Calculated properties

| crystal | space group | case | functional | remark | density of states within about 0.2 eV of the Fermi level [states/eV per atom] |
|---|---|---|---|---|---|
| PdAuSn6Sb2 (100) surface | C2 | 17.4 Å thick film | r²SCAN+SOC | - | 0.374 |
| InBi2Te4 | R-3m | - | r²SCAN+D4 | - | 0.472 |
| BaRh2Zn2 (100) surface | I4/mmm | 4.5 Å thick film | HSE | doubtful | 0.418 |
| WCo3 | - | (100) film, about 8 Å thick ({0001} on the underlying hexagonal axes), with Cu for the outermost Co | r²SCAN | - | 0.775 |
| Sc5Rh4Sn (110) surface | P4/mmm | 8.9 Å thick film | r²SCAN+D3(BJ) | - | 0.688 |
| Ag5Sn (010) surface | Cmmm | 18.1 Å thick film | HSE | - | 0.238 |
| V4SnC2Se | P-6m2 | (11-20) surface, 7.7 Å film | HISS | - | 0.196 |
| Zr6InC | R-3 | - | MGGAC | - | 0.801 |
| Y6CSe3S2 (010) surface | C2/m | 5.8 Å thick film | optB86b-vdW | - | 0.780 |
| TiPdAu2 | Pmmn | - | LDA | - | 0.645 |
| RhAuSn2 (11-20) surface | P-3m1 | 10.4 Å thick film | HSE | - | 0.391 |
| TaIr2 (001) surface | I41/amd | 12.0 Å thick film | HSE | - | 0.426 |